At the r2SCAN level, Ca3 Pt4 Si2 [C2/m] shows an interband ε2 (3 eV) of 10 and an interband ε2 (5 eV) of 5.6.
At the r2SCAN level, Ga12 Rh1 Sc3 [P4/mmm] shows an absorption of a small sphere in water (400 to 700 nm) of 11 μm²/μm³ and an absorption of a small sphere in water (700 to 1350 nm) of 3.4 μm²/μm³.
At the r2SCAN level, Ba1 Ca1 Mn1 S3 [Pnma] shows a hole mass (along c) of 3.2 m_e, a hole mass (along a) of 4.4 m_e and a hole mass (along b) of 15 m_e.
At the r2SCAN+rVV10 level, C6H18Cl4N2Pt [P21/c] shows a shear modulus of 7.5 GPa, a Young's modulus of 18.8 GPa, a Poisson ratio of 0.25, a density of 2.43 g/cm³, a hydrostatic bulk modulus of 12.5 GPa and a universal anisotropy index of 0.63.
According to r2SCAN, Na2 O8 Si3 Zn1 [P2_1] has a mean electron mass of 0.49 m_e.
According to HSE06, C28H20N2O4 [P-1] has a theoretical band gap of 3.11 eV.
According to r2SCAN, Ca3 Ga2 [C2/c] has a width of hyperbolic range of 0.00 eV and a mean interband ε2 from 800 to 2500 nm of 29.
At the r2SCAN level, Ga2 La1 Ni1 Zn1 [Imm2] shows an interband ε2 (3 eV) of 12 and an interband ε2 (5 eV) of 8.3.
According to r2SCAN, Zr3OsCu [Cmcm] has an energy of formation of -0.31 eV/atom.
At the r2SCAN+rVV10 level, K1 La4 Te5 [Immm] shows a nearest neighbours (La–Te) of 3.23 Å and a nearest neighbours (K–Te) of 3.26 Å.
At the r2SCAN level, Ti2 Zn3 [I4/mmm] shows a width of hyperbolic range of 0.00 eV and a mean interband ε2 from 800 to 2500 nm of 27.
At the r2SCAN level, Mo1 O6 Y2 [P4_2/mnm] shows a hole mass (in the ab plane) of 2.5 m_e and a hole mass (along c) of 2.3 m_e.
At the r2SCAN level, Cu5 Ge1 In1 [P4/mmm] shows a mean Bader charge (Cu) of -0.03 e, a mean Bader charge (In) of 0.29 e and a mean Bader charge (Ge) of -0.14 e.
According to r2SCAN shifted to the HSE06 gap, RuSbP [Pmn21] has a refractive index at long wavelengths of 4.33, an electronic permittivity of 18.7, a refractive index at 589 nm of 4.68, a birefringence at long wavelengths of 0.375, a birefringence at 589 nm of 0.375 and an onset of direct absorption at 1 per μm of 1.31 eV.
At the r2SCAN+rVV10 level, Au2 Br3 Se1 [P-1] shows a bulk over shear modulus of 2.23, a longitudinal sound speed of 2.16 km/s, a transverse sound speed of 1.14 km/s, a mean sound speed of 1.28 km/s, a Debye temperature of 125 K and a minimum lattice thermal conductivity of 0.27 W/(m K).
According to r2SCAN+rVV10, CaHPO3·H2O [P21/c] has a nearest neighbours (H–O) of 0.98 Å, a nearest neighbours (H–P) of 1.40 Å, a nearest neighbours (P–O) of 1.52 Å and a nearest neighbours (Ca–O) of 2.30 Å.